{"compound": "amorphous InGaZnO4 with a low mass density of 4.75 g cm⁻³", "system": "O atom (neighbours Ga at 1.81 Å (which has 4 O), Zn at 1.99 Å (4 O), In at 2.04 Å (3 O); 2.85 Å from the defect) at an O vacancy holding one H (charge 0; as H on metal; the missing O was bonded to 2 In and 1 Ga; nearest metals Ga at 1.7 Å, In at 1.9 Å, Ga at 3.3 Å, In at 3.4 Å and Zn at 3.7 Å)", "method": "LAK on r2SCAN geometries", "remark": "not checked against measurements; a learned potential made the glass; this form is never the stable one in HSE06", "¹⁷O isotropic hyperfine coupling constant [MHz]": -66.8, "principal value of A(¹⁷O) with the smallest magnitude [MHz]": -52.2, "oxygen-17 principal hyperfine parameter A of intermediate magnitude [MHz]": -52.7, "principal ¹⁷O hyperfine coupling constant of largest magnitude [MHz]": -95.6}